r2SCAN on HSE06 geometries run on α-quartz SiO2, defect pair of phosphorus replacing silicon and a fluorine interstitial defect, charge +1, spin 1/2, about C1 symmetry, nucleus: F with 1 Si at 1.64 Å, part of the defect, 3.49 Å from the atom with the most spin (remark: HSE06, which gave the structure, may spread the hole too far) finished: site spin magnetisation (Voronoi-cell integration) = 0.012 electrons
DFT-HSE06 run on hafnon (HfSiO4), oxygen vacancy, charge -1, spin 1/2, about Cs symmetry, nucleus: Hf with 7 O at 2.11 to 2.26 Å, 3.36 Å from the atom with the most spin (remark: this charge is never the stable one) finished: site spin magnetisation (Voronoi-cell integration) = 0.224 electrons, atomic s spin population ρs (PAW sphere) = 0.003 electrons, local p-channel spin population (PAW-sphere projection) = 0.005 electrons, d-orbital spin population in the atom's PAW sphere = 0.167 electrons
PBEsol on HSE06 geometries run on diamond-cubic Ge, defect pair of a lattice vacancy and a lattice vacancy, at the measured lattice, charge -1, spin 1/2, about Cs symmetry, nucleus: Ge with 4 Ge at 2.45 to 2.54 Å, 3.97 Å from the atom with the most spin, mean of 2 alike (remark: this charge is never the stable one; another electronic state than HSE06's; may be spin-contaminated) finished: site spin magnetisation (Voronoi-cell integration) = 0.030 electrons
DFT-HSE06 run on monoclinic HfO2 (space group P21/c), vacancy of O next to a vacancy of O, charge -1, spin 1/2, on the O site with 4 Hf at a mean 2.20 Å and the O site with 4 Hf at a mean 2.20 Å, about Ci symmetry, nucleus: Hf with 7 O at 2.04 to 2.24 Å, 4.05 Å from the atom with the most spin, mean of 2 alike finished: site spin magnetisation (Voronoi-cell integration) = 0.002 electrons, d-orbital spin population in the atom's PAW sphere = 0.001 electrons
DFT-HSE06 run on 4H-SiC (space group P63mc), P on Si's site next to interstitial H, 4H polytype, charge +1, spin 1/2, on the hexagonal site of Si, about C3v symmetry, nucleus: Si with 4 C at 1.87 to 1.92 Å, 3.15 Å from the atom with the most spin, mean of 6 alike (remark: this charge is never the stable one) finished: site spin magnetisation (Voronoi-cell integration) = 0.011 electrons, atomic s spin population ρs (PAW sphere) = 0.001 electrons, local p-channel spin population (PAW-sphere projection) = 0.004 electrons, d-orbital spin population in the atom's PAW sphere = 0.001 electrons
r2SCAN on HSE06 geometries run on diamond cubic Si (space group Fd-3m), defect pair of substitutional gold and a carbon interstitial defect, charge -2, spin 1/2, about Cs symmetry, nucleus: Si with 1 C at 1.81 Å and 3 Si at 2.34 to 2.42 Å, 1.81 Å from the atom with the most spin (remark: another electronic state than HSE06's) finished: site spin magnetisation (Voronoi-cell integration) = 0.001 electrons
PBEsol on HSE06 geometries run on InGaZnO4 (space group P2/m), Ir on Ga's site, Ga and Zn ordered in rows, charge +3, spin 1/2, about Cs symmetry, nucleus: Ir with 5 O at 1.79 to 2.04 Å, part of the defect and with the most spin finished: site spin magnetisation (Voronoi-cell integration) = 0.415 electrons
PBEsol on HSE06 geometries run on β-Si3N4, iron replacing silicon, charge -2, spin 2, about Cs symmetry, nucleus: Si with 4 N at 1.65 to 1.75 Å, 3.08 Å from the atom with the most spin finished: site spin magnetisation (Voronoi-cell integration) = 0.016 electrons
r2SCAN on HSE06 geometries run on HfZrO4 (space group Pc), hydrogen interstitial defect, polar orthorhombic phase, Hf and Zr in alternate (001) planes, charge 0, spin 1/2, about C1 symmetry, nucleus: Zr with 7 O at 2.10 to 2.29 Å and 1 H at 2.56 Å, with the most spin (remark: this charge is never the stable one) finished: site spin magnetisation (Voronoi-cell integration) = 0.319 electrons
DFT-HSE06 run on zinc-blende SiGe, silicon interstitial, an ordered alloy, charge +1, spin 1/2, about C1 symmetry, nucleus: Si with 5 Ge at 2.37 to 2.69 Å, 4.88 Å from the atom with the most spin (remark: this charge is never the stable one; sensitive to the k-mesh) finished: site spin magnetisation (Voronoi-cell integration) = 0.042 electrons, atomic s spin population ρs (PAW sphere) = 0.002 electrons, local p-channel spin population (PAW-sphere projection) = 0.008 electrons, d-orbital spin population in the atom's PAW sphere = 0.004 electrons
r2SCAN on HSE06 geometries run on Si2N2O (space group Cmc21), C on N's site, charge 0, spin 1/2, about C1 symmetry, nucleus: Si with 1 O at 1.62 Å and 3 N at 1.71 to 1.73 Å, 4.42 Å from the atom with the most spin finished: site spin magnetisation (Voronoi-cell integration) = 0.002 electrons
DFT-HSE06 run on cubic Y2O3 (space group Ia-3), vacancy of Y, charge +2, spin 3/2, on the Y site with 6 O at a mean 2.28 Å, about C2 symmetry, nucleus: Y with 6 O at 2.20 to 2.40 Å, 2.4 Å from the atom with the most spin, mean of 2 alike (remark: the state is in doubt; the ground state is unsure) finished: site spin magnetisation (Voronoi-cell integration) = -0.004 electrons, atomic s spin population ρs (PAW sphere) = -0.001 electrons, local p-channel spin population (PAW-sphere projection) = -0.001 electrons, d-orbital spin population in the atom's PAW sphere = -0.005 electrons, Nf↑ − Nf↓ in the atom's PAW sphere = 0.001 electrons